Computed values

Nb₄BPTe₂ (space group #164) / SevenNet-l3i5 (machine-learned potential) / K_0: 131 GPa
chalcopyrite MgSnAs2 (space group I-42d) / r2SCAN meta-GGA / K_0: 54 GPa
Li₂AgPb (space group #216) / DFT-LDA / K_0: 54 GPa
YSc₂N₃ (space group #139) / r2SCAN meta-GGA / K_0: 190 GPa
InGa₄YN₆ (space group #8) / GFN1-xTB (tight binding) / K_0: 91 GPa
Sc₂V₂PtCu (space group #123) / PET-OMat-S (machine-learned potential) / K_0: 96 GPa
BeZnSeTe (space group #156) / PET-OMat-S (machine-learned potential) / K_0: 55 GPa
ordered HgS₀.₆Se₀.₂Te₀.₂ (space group #44) / Stillinger-Weber (force field) / K_0: 57 GPa
Ta₅P₆ (space group #193) / PET-OMat-S (machine-learned potential) / K_0: 103 GPa
PbSrSb₄O₁₂ (space group #162) / SevenNet-l3i5 (machine-learned potential) / K_0: 90 GPa
Cu₂O (red copper oxide) (space group #224) / MACE-MPA-0 (machine-learned potential) / K_0: 115 GPa [experiment: bulk modulus 105 GPa]
TiPt2NiSi4 (space group Pm) / MACE-MPA-0 (machine-learned potential) / K_0: 152 GPa
SrSnS2 (space group P21/c) / DFT (PBEsol) / K_0: 36 GPa
CeCuGeH (space group #164) / SevenNet-l3i5+D3(BJ) (machine-learned potential) / K_0: 108 GPa
HfNbN₂ (space group #123) / MACE-MPA-0 (machine-learned potential) / K_0: 294 GPa
Al2AsP (space group P3m1) / DFT (PBE) / K_0: 75 GPa